First-principles data

formula, symmetry, method, E_hull [meV per atom], cohesive energy [eV atom⁻¹], density [g cm⁻³], E_form (SOC) [eV atom⁻¹]
orthorhombic TaP2O8, Pnma, r2SCAN, 106, 5.76, 4.09, -2.356